DFT results

We ran PET-OMat-S (machine-learned potential) on ZrSiC2 in P63mc ((0001) biaxial strain, ε∥ = -2.25%, ε⊥ = 0) and found that its energy relative to the unstrained structure is 15.46 meV atom⁻¹ and its ⟨σ∥⟩ (tension positive) is -8.504 GPa. We ran rVV10 on AuPSe4 in P-1 and found that its B0 is 18 GPa. When SrMgAu2Ge2 in P-3m1 is calculated with r²SCAN, the ρab (phonon-limited, 300 K) is 34.51 μΩ-cm, the c-axis resistivity due to electron-phonon scattering at 300 K is 81.69 μΩ-cm, the e-ph coupling constant is 0.998 and the conduction-electron mean free path at 300 K is 5.111 nm. We ran HSEsol on KLa2RuO6 in C2/m (remark: not the ground state) and found that its effective mass of electrons is 1.06 mₑ. We ran DFT-LDA on Ga2AlAsSb2 in Imm2 and found that its mean atomic volume is 26.0 A^3/atom. When TiW2N3 in R32 is calculated with OFR2, the mean atomic volume is 9.9 A^3/atom. When ZrGeO4 in I-4m2 is calculated with AK13, the calculated band gap Eg is 3.75 eV. When CsSrI3 in Cmcm is calculated with DFT-LDA (remark: doubtful: it includes the strain energy of another functional's geometry), the formation energy per atom is -1.97 eV/atom.